DFT results

| crystal | space group | theory | result |
|---|---|---|---|
| Bi3O2SBr3 | P4mm | r2SCAN+rVV10 | mass density 7.09 g/cc; energy above the convex hull of competing phases 65 meV atom⁻¹; E_coh 3.33 eV per atom |
| AcThBiTe | P4/mmm | PBEsol | mass density 9.61 g/cc; DOS at the Fermi level 0.77 per eV per atom |
| Th3Si3Br2 | C2/m | r2SCAN+rVV10 | intraband plasma frequency maximised over crystal directions 3.13 eV; intermediate-to-minimum plasma frequency ratio 2.4 |
| MgIn2F4 | I4/mmm | HSE06 | calculated bandgap 3.38 eV |